Task: estimate the DFT-r2SCAN result for Ga4Li5 [#164].
Answer: total magnetic moment per atom 0.00 μB/atom

Q: What does DFT-r2SCAN give for 1H-AlCaSi?
A: The minimum plasma energy over polarizations is 3.56 eV, the flat-surface solar absorptance is 55 %, the plasmonic quality factor −ε_1/ε_2 at 555 nm is 0.00, the optical reflectance for 555 nm light is 41 %, the visible light transmittance of a film 10 nm thick is 43 % and the polarization-dependent reflectance difference (555 nm) is 11 points.

Task: estimate the r²SCAN, of the electrons alone, at long wavelengths result for W4Rb2O13 [#3].
Answer: index of refraction 1.961 and birefringence magnitude 0.258

Task: estimate the DFT-r2SCAN result for TiGaLiO4 [#91].
Answer: volume per atom 10.0 Å3/atom

Q: What does DFT-HSE06 give for Al2Na2Sb2O7 [#164]?
A: The volume per atom is 16.0 Å3/atom.

Task: estimate the r²SCAN+rVV10 result for NbLiSi2P4 [#194].
Answer: ρ 3.29 g/cm^3, cohesive energy 4.50 eV atom⁻¹ and DOS at the Fermi level 0.175 per eV per atom

Q: What does DFT-HSE06 give for Ga2Sr3As4 [#15]?
A: The calculated E_g is 1.35 eV.

Q: What does the Bethe-Salpeter equation (on r²SCAN's bands) give for HgNH2Cl [#51]?
A: The lowest singlet exciton binding energy from the Bethe–Salpeter equation is 0.490 eV and the splitting between the lowest singlet and the first non-dark singlet is 295 meV.